Calculated properties

tetragonal TaOCl3 (P42/mnm), element: O by BSE on r²SCAN => Bethe-Salpeter exciton binding energy Eb of the first O 1s absorption peak 0.9 eV, linear dichroism at the O 1s absorption edge 4.09 Mb